First-principles data

* tetragonal CoTe (P4/nmm, tetragonal): r2SCAN+rVV10 magnetization M 0.00 μB per atom
* monoclinic Ru2P2S (C2/m, monoclinic): r2SCAN+rVV10 (remark: the magnetic order is undecided) largest site-resolved magnetic moment 0.06 μ_B, magnetisation μ0M 0.03 T, absolute spin polarisation at the Fermi level 25 %, energy gain of the FM state over the most stable alternative spin configuration 1 meV per magnetic atom